Computed values

CuMo [#166]
functional: DFT (PBEsol)
V/N: 13.7 Å³ per atom

Sc3InN4 [C2/c]
functional: SevenNet-0 (machine-learned potential)
V/N: 11.8 Å³ per atom

HfZr3O8 [Immm]
functional: SevenNet-l3i5 (machine-learned potential)
V/N: 13.2 Å³ per atom

ordered Al$_{0.5}$Ga$_{0.5}$P [#115]
functional: DFT (PBE)
V/N: 20.9 Å³ per atom